{"compound": "CSn3", "space_group": "P3m1, no. 156", "method": "HSE06", "volume [Å³ per atom]": 23}